First-principles data

Q: What does r²SCAN molecular dynamics give for the recoil ejection of HfF4 from the surface of reconstructed, initially unterminated m-HfO2(001) with 2 F substituting for each O (5.7 per nm²) (E_kick = 11.91 eV away from the surface along its normal, on HfF4 as a whole incl. bridging ligands, single run, 3 Hf-O and 3 F-Hf anchoring bonds, Hf 1.69 Å below the topmost atom, 1.06 nm² cell, 0 K) (remark: may be off, as the trajectory didn't conserve energy well)?
A: The potential energy gain after 209.25 fs is 8.37 eV.

Task: estimate the r²SCAN molecular dynamics result for the recoil ejection of SiBr from the surface of dimerized Si(100) (2×1) carrying 1.7 Br atoms/nm² on former H sites of an adlayer of one H per dimer atom (single trajectory, recoil energy 19.06 eV, whole SiBr group kicked along the outward surface normal, 3 Si–Si bonds to the surface, group's Si atom 2.08 Å below the topmost atom, 1.18 nm² cell, 0 K).
Answer: potential energy gain after 72.09 fs 8.42 eV, potential energy gain after 85.89 fs 9.38 eV and potential energy gain after 98.18 fs 9.94 eV

Q: What does r²SCAN molecular dynamics give for the recoil ejection of SiF3 from the surface of α-cristobalite SiO2(101) with 4.9 F per nm², then modified (O replaced by 2 F: 3.7 per nm²) (recoil: 10.96 eV to whole SiF3, direction: outward normal, surface attachment: 1 Si-O bond, depth of group's Si below highest atom: 1.02 Å, cell: 1.63 nm², temperature: 0 K, one trajectory)?
A: The potential energy gain after 12.14 fs is 1.90 eV, the potential energy gain after 23.99 fs is 3.72 eV, the potential energy gain after 40.5 fs is 6.09 eV, the potential energy gain after 67.09 fs is 7.31 eV, the potential energy gain after 105.9 fs is 7.58 eV and the potential energy gain after 144.9 fs is 7.89 eV.